{"formula": "V₂CrMnSi", "sg": "R3m", "xc": "DFT-r2SCAN", "bulk elastic modulus [GPa]": 151}
{"formula": "Zr2Co2SnTe", "sg": "Pmc21", "xc": "r²SCAN+rVV10", "bulk elastic modulus [GPa]": 127}
{"formula": "Mg₃H₄O", "sg": "R3̄m", "xc": "r²SCAN+rVV10", "bulk elastic modulus [GPa]": 34}
{"formula": "Sn₃SbAs₂", "sg": "I4/mmm", "xc": "r²SCAN+rVV10", "bulk elastic modulus [GPa]": 67}